First-principles data

r²SCAN with HSE06 band edges predicts that the Sb_In defect in cubic ordered In0.25Al0.75P [P-43m, #215] (ordered alloy, under the most favorable growth conditions for the defect, Δμ_Sb = 0 eV and Δμ_In = -0.76 eV relative to the elemental phases) (remark: the defect may not keep this charge in a larger cell; not checked against measurements) has a formation energy with Fermi level at valence band top (charge -2) of 7.04 eV. rev-vdW-DF2 gives outward diffusion of H at the Al/Ru-terminated RuAl(110) surface (the most weakly bound atom of an adsorbed layer of 10.5 H atoms/nm² (8 per cell), with the others left on the surface, from its most stable site up to 2.15 Å deep to that on the surface) (remark: not checked against measurements) an overall barrier (without zero-point energy) of 0.06 eV, a zero-point correction to the barrier of -0.07 eV and a rate prefactor (300 °C) of 1.3e+13 s⁻¹. HSE06 gives the Ga_Hf–V_O complex in ordered Hf0.5Zr0.5O2 [Pc, #7] (polar orthorhombic phase, Hf and Zr in alternate (001) planes, charge +2, spin 1/2, on the O site with 2 Hf and 1 Zr at a mean 2.11 Å, about C1 symmetry, nucleus: Zr with 7 O at 2.02 to 2.32 Å, 2.32 Å from the atom with the most spin) (remark: the isotropic part is numerically unsure by about 3 MHz; the isotropic part lacks core polarization) a principal ⁹¹Zr hyperfine value (smallest in size) of 8.67 MHz, a principal ⁹¹Zr hyperfine value (middle in size) of 9.32 MHz and a principal ⁹¹Zr hyperfine value (largest in size) of 10.3 MHz. r²SCAN predicts that vacancy-compensated Lu-doped Pca2₁ Hf0.5Zr0.5O2, Lu on 6.25% of cation sites and vacancies on 1.56% of O sites (polar-phase (111) in-plane lattice, ε∥ = +2%, this phase in its lowest-energy epitaxial orientation, single quasirandom Hf15Zr15Lu2O63 supercell) (remark: not checked against measurements) has an energy relative to the polar Pca21 film of 0.0 meV per formula unit. r²SCAN gives an O atom (bonded to 2 In and 2 Zn; 3.09 Å from the defect) at an O vacancy holding one H (charge +1; as H on metal; the missing O was bonded to 1 In, 1 Ga and 1 Zn; nearest metals Ga at 1.7 Å, Zn at 1.8 Å, In at 2.3 Å, Zn at 3.4 Å and In at 3.5 Å) in amorphous In-Ga-Zn-O (In:Ga:Zn = 5:1:3) (remark: such values missed their lab check; a learned potential made the glass) a quadrupole coupling C_Q of ¹⁷O of 1.27 MHz and a field-gradient asymmetry η of 0.88. HSE06 gives the Co_Si defect in 3C-carborundum (3C polytype, charge -2, spin 3/2, about Td symmetry, nucleus: C with 4 Si at 1.87 to 1.90 Å, 3.61 Å from the atom with the most spin, mean of 12 alike) a principal ¹³C hyperfine value (smallest in size) of 0.47 MHz, a principal ¹³C hyperfine value (middle in size) of -0.50 MHz, a principal ¹³C hyperfine value (largest in size) of -0.59 MHz and a core-polarization part of the isotropic ¹³C hyperfine coupling of -0.09 MHz. r²SCAN+rVV10//rev-vdW-DF2 gives the reaction Co(CH2CHCH2)(CO)3* → Co(CO)3* + CH2CHCH2* on Si-terminated CoSi2(111) precovered with 2.7 N(CH3)2 per nm² (1.49 nm² cell) (remark: the same calculation in rev-vdW-DF2 missed its lab check on clean surfaces' barriers; the path may rise further; a lower path may have been missed; only an estimate, as no saddle converged) an activation barrier from the adsorbed reactant of 1.00 eV and an energy of the transition state relative to the gas-phase reactant of 0.17 eV. PBE0-D3(BJ)//ωB97X-D3(BJ) gives the reactant complex of the gas-phase abstraction Co(EtCp)2 + H → Co(cyclo[C(CHCH3)CHCHCHCH])(EtCp) + H2 (2S+1 = 3) (remark: not checked against measurements) an enthalpy at 298 K relative to the separated reactants of -97.0 kJ/mol. RPBE-D3(0) on r²SCAN+rVV10 geometries predicts that one B atom on free-standing monolayer h-BN with a 21.8° tilt boundary of pentagons and heptagons, with B-B bonds (TS for traversing the defect, its two faces distinct once relaxed, one named upper by convention) (remark: bonds of the sheet break open; the top is no saddle, but the path's highest minimum; changing places with one of the sheet's atoms may be far easier) has a net spin moment of 1 μB. PBE0-D3(BJ)//ωB97X-D3(BJ) gives the reactant complex of the gas-phase oxidative addition IrCl(CO)2 + CH3OH → IrH(CH3O)Cl(CO)2 (singlet) (remark: not checked against measurements) an enthalpy at 298 K relative to the separated reactants of -115.1 kJ/mol. HSE06 gives the Be_Al–Sc_Al complex in wurtzite aluminium nitride [P63mc, #186] (charge +1, spin 1, about C1 symmetry, nucleus: Al with 4 N at 1.85 to 1.94 Å, 3.81 Å from the atom with the most spin) (remark: the isotropic part lacks core polarization) a principal ²⁷Al hyperfine value (smallest in size) of -11.5 MHz, a principal ²⁷Al hyperfine value (middle in size) of -13.7 MHz and a principal ²⁷Al hyperfine value (largest in size) of -14.4 MHz. PBEsol predicts that polar orthorhombic (Pca21) ZrO2 with La on 6.25% of the cation sites and Cl on 3.12% of the anion sites (unstressed, one Zr30La2O62Cl2 special quasi-random structure, single-domain, long axis labelled 1, positive 3 along the polarization relative to the fluorite parent phase) (remark: not checked against measurements) has a piezoelectric constant e33 of -1.80 C/m², a piezoelectric constant e31 of -1.66 C/m², a piezoelectric constant e32 of -1.82 C/m², a piezoelectric constant e15 of -0.25 C/m² and a piezoelectric constant e24 of 0.69 C/m². LAK on r²SCAN geometries gives AlP (F-43m) with Zn on 6.25% of the Al sites (1.5×10²¹ cm⁻³) (periodic array of neutral dopants, at the undoped r2SCAN lattice, no spin-orbit coupling) (remark: not checked against measurements) a Fermi level below the valence band edge of 0.170 eV and a Fermi level below the conduction band edge of 2.494 eV. PBEsol gives random substitution of tungsten by molybdenum in hexagonal tungsten monocarbide (WC) [P-6m2, #187] (6% of W sites, equivalent to 2.9 per 100 total lattice sites) a typical distance from Mo to the nearest Mo of 5.17 Å, a typical distance from Mo to the nearest W of 2.82 Å, a typical distance from Mo to the nearest C of 2.19 Å, a typical distance from W to the nearest W of 2.83 Å, a typical distance from W to the nearest C of 2.19 Å and a typical distance from C to the nearest C of 2.82 Å. ωB97M-V/SMD//B3LYP-D4 predicts that H3PO4-assisted hydrolysis of the Ge–Ge bond in the germanium cluster model GeH(GeH3)2-GeH3 in aqueous solution (direct mechanism with no adduct intermediate, 3 additional explicit waters, etchant concentration 1 mol/L) (remark: this method missed its lab check; no saddle was found, so a constrained structure stands in for it) has a Gibbs energy of the first transition state relative to the separated reactants (Ge-O forms and Ge-Ge breaks, 25 °C) of 181.4 kJ/mol. HSE06 gives Ga vacancy near the interface of coherently strained Al0.25Ga0.75N on GaN(0001) (1.6 Å into the Al0.25Ga0.75N from interface 1, the Ga face, (0001), of GaN against Al0.25Ga0.75N, at a site bonded to 4 N, Fermi level at the VBM of GaN, against α-Ga) (remark: one site in one model; the defect moves or rebonds away from this site; a hybrid's energy for a metal is a doubtful reference; not checked against measurements) a formation energy (charge +4) of 5.29 eV, a formation energy (charge +3) of 5.28 eV and a formation energy (charge +2) of 6.28 eV. PW6B95-D3(BJ)//ωB97X-D3(BJ) gives the gas-phase insertion TaH3Cp2 + SiHCl → TaH2(SiH2Cl)Cp2 (remark: the same calculation in ωB97M-V missed its lab check on activation energies) an activation enthalpy at 298 K (from separated reactants, singlet path) of -101.2 kJ/mol. r²SCAN ΔSCF on r²SCAN+rVV10 geometries gives an O atom (in C9H24N3O3Zr; bonded to 2 O) of the adsorbed product of the step O-Zr(NEtMe)3* + O3 → O-Zr(NEtMe)2(NMeCHMe-OOOH)* (earlier: Zr(NEtMe)4 binds at O-H and loses NEtMe as HNEtMe) on (101) surface of α-cristobalite SiO2 with a single-silanol density of 4.9 nm⁻² (at a coverage of 0.61/nm²) (remark: its lab check passed, but had no case like this; the product may have lower forms) an initial-state part of the O 1s shift (relative to the substrate's own line) of 3.19 eV. r²SCAN predicts that tetragonal (P42/nmc) Hf0.5Zr0.5O2 doped with 12.5 at.% Ti (cation basis) (polar-phase (001) in-plane lattice, ε∥ = -2%, this phase in its lowest-energy epitaxial orientation, single quasirandom Hf14Zr14Ti4O64 supercell) (remark: the same calculation in r2SCAN+rVV10 missed its lab check; the tetragonal cell is distorted, and is tetragonal only on average) has an energy relative to the polar Pca21 film of 7.9 meV per formula unit. RPBE//r²SCAN+rVV10 gives the reaction Mg(CH3COO)* + Cl* → Mg vacancy + MgCl(CH3COO)(g) at a top Mg atom (originally bonded to 5 Cl) on MgCl2(10-14) (1.56 nm² cell) (remark: not checked against measurements) a desorption energy of the etch product of 1.53 eV. r²SCAN + Landauer transport gives Ru at the Σ3 (112)[1-10] symmetric tilt grain boundary in fcc Ir (substituting for Ir, 1.38 solute atoms per nm²) (remark: this method missed its lab check on pure metals' clean boundaries; the solute hardly binds there; the solute's site lies off the boundary plane; may not be converged) a specific resistance added to the clean boundary's of 0.014 fΩ m², a specific resistance of 0.588 fΩ m², a mean electron reflection probability of 54.0 % and a Landauer conductance per area of 0.9177 ×10¹⁵ S/m². LAK on r²SCAN geometries gives an O atom (bonded to 4 In; 3.91 Å from the defect) at interstitial H (charge -1; as H on metal; nearest metals In at 1.7 Å, Ga at 2.7 Å, In at 2.8 Å, Ga at 2.8 Å and Ga at 3.4 Å) in amorphous ternary oxide containing indium and gallium in a mole ratio of 1 to 1 (remark: such values missed their lab check; a learned potential made the glass; usually not the lowest form at this charge) a quadrupole coupling C_Q of ¹⁷O of -2.39 MHz. rev-vdW-DF2 gives an ordered monolayer of the alcohol C8H18O (R-OH → RO* + ½ H2, R = octyl) on Ni(111) (clean surface) (remark: this kind of calculation missed its lab check) a packing density with the lowest energy per molecule (out of 3.85, 4.81 and 5.5) of 3.85 molecules/nm². r²SCAN on r²SCAN+rVV10 geometries gives WSe2 (2H polytype, P63/mmc) containing 6.7×10²⁰ Zr atoms per cm³ on 4.17% of its W lattice sites (layered bulk, periodic dopants (q = 0), undoped r2SCAN+rVV10 cell, w/o SOC) (remark: the same calculation in HSE06 missed its lab check; the sampled k-points may miss some valleys) an optical effective mass (undoped host with as many holes in jellium) of 0.874 m_e and a unscreened plasma energy (undoped host with as many holes in jellium) of 1.46 eV. DD-RSH-CAM gives vanadium replacing In in zincblende indium monoantimonide (remark: an unsure finite-size correction; spin-orbit coupling matters here, and is left out; less sure for a partly filled d or f shell; a charge may not be stable; this method missed its lab check) a transition level above valence band (0/-1) of 0.34 eV and a transition level below conduction band (0/-1) of 0.10 eV. TASK gives P_In point defect close to the Al2O3/InP(001) interface, In-terminated on the InP side (0.9 Å into the InP from interface 1, the upper cation-terminated (001) face of InP against Al2O3, site bonded to 2 O + 2 P) (remark: one site in one model; includes a wider rearrangement of the stack; a charge may be bound only by the small cell; the same calculation in HSE06 missed its lab check) an effective correlation energy U (charge +1) of -0.98 eV. HSE06 predicts that the Si_In–H_i complex in zincblende indium monophosphide [F-43m, #216] (minimum-energy configuration at every charge state) has a relaxation volume (charge 0) of -13.5 Å³, a slope of the formation energy with tensile biaxial strain in the (001) plane (charge 0) of 54 meV/%, a slope of the formation energy with tensile strain under uniaxial stress along [110] (charge 0, minimum over orientations) of 24 meV/% and a slope of the formation energy with tensile strain under uniaxial stress along [110] (charge 0, maximum over orientations) of 30 meV/%. PBEsol (partly with r²SCAN force constants) + T-matrix predicts that the P_O defect in wurtzite beryllium monoxide [P63mc, #186] (zero net charge, N↑ − N↓ = 1) (remark: not checked against measurements; leaves out scattering by the defect's spin or reorientation; the change in the bonds probably reaches beyond the atoms calculated; from a small supercell, whose images affect the defect strongly; rough, as an atom is too loosely held to be harmonic) has a lowest resonant phonon-scattering frequency (sharp or broad, from the scattering phase shifts) of 0.89 THz. LDA on r²SCAN+rVV10 geometries predicts that a zero-bias junction of w-Al0.67Sc0.33N(0001) with Ti-terminated TiN(111) on both sides (8 cation planes thick, ordered alloy with zigzag chains of the rarer cation, rock-salt TiN strained to fit the film, single domain, with Mg in place of all the outermost cations at its top interface, polarized toward the top interface) (remark: the same calculation in HSE06 missed its lab check; the electrode is strained by up to 5.6%; an interface reacted) has an electron barrier (interface that the polarization points away from) of 0.35 eV, an electron barrier (interface that the polarization points toward) of 0.85 eV, a hole barrier (interface that the polarization points away from) of 2.36 eV and a hole barrier (interface that the polarization points toward) of 1.86 eV. HSE06 gives the Li_Ga–Zn_Ga complex in wurtzite gallium mononitride [P63mc, #186] (total spin moment of 2 μB in the +1 charge state and 1 μB in the 0 charge state) a mass-weighted displacement ΔQ between the charge states (+1/0) of 2.10 amu^½ Å and a largest displacement of an atom between the charge states (+1/0) of 0.12 Å. PBEsol ΔSCF on HSE06 geometries gives an N atom (bonded to 1 H at 1.01 Å and 2 Si at 1.72 to 1.74 Å; bonded to the added H; 4.5 Å into the amorphous Si3N4 from the interface) at interstitial H (charge +1; 4.2 Å into the amorphous Si3N4 from the interface) in a stack of Si3N4 on Si(001) (remark: atoms' shifts narrowly missed their lab check; one small model of the interface) a core-level N 1s binding-energy shift (relative to the mean line inside the amorphous Si3N4 without the defect) of 0.63 eV, an initial-state part of the N 1s shift (relative to the mean line inside the amorphous Si3N4 without the defect) of 0.40 eV and a final-state (screening) part of the N 1s shift (relative to the mean line inside the amorphous Si3N4 without the defect) of 0.23 eV. ωB97M-V//ωB97X-D3(BJ) predicts that the gas-phase dissociation Sc(NHMe)3⁺ → Sc(NHMe)2 + NHMe⁺ (rearranged) (remark: not checked against measurements) has a dissociation energy at 0 K of 2.40 eV.